Within r2SCAN+rVV10, Ge3Br4Cl2 (space group P-1) is found to have a frequency of the lowest-lying optical mode of 30 cm⁻¹ and a highest phonon frequency at Γ with the non-analytical term correction of 278 cm⁻¹.

Br2ClPbTl (space group Cmcm) was studied in r2SCAN+rVV10, where its frequency of the lowest-lying optical mode equals 24 cm⁻¹, its highest phonon frequency at Γ with the non-analytical term correction equals 221 cm⁻¹, its total hyperbolic bandwidth equals 119 cm⁻¹ and its lowest IR-active phonon frequency equals 36 cm⁻¹.